First-principles data

At the r2SCAN + spin-orbit coupling level, orthorhombic ordered BaTe0.25Se0.5S0.25 (Imma) shows a valence spin splitting of 0.00 meV, a valence spin splitting coefficient α of 0.00 eV Å, a conduction spin splitting of 0.00 meV and a conduction spin splitting coefficient α of 0.00 eV Å.
At the r2SCAN + spin-orbit coupling level, orthorhombic GeO6Pd2 (Pnnm) shows a valence spin splitting of 0.00 meV, a valence spin splitting coefficient α of 0.00 eV Å, a conduction spin splitting of 0.00 meV and a conduction spin splitting coefficient α of 0.00 eV Å.
At the r2SCAN + spin-orbit coupling level, C16H8In2O10 (I4122) shows a valence spin splitting of 0.00 meV and a conduction spin splitting of 3 meV.
At the r2SCAN + spin-orbit coupling level, monoclinic Cs2HgN2O6 (C2/m) shows a valence spin splitting of 0.00 meV, a valence spin splitting coefficient α of 0.00 eV Å, a conduction spin splitting of 0.00 meV and a conduction spin splitting coefficient α of 0.00 eV Å.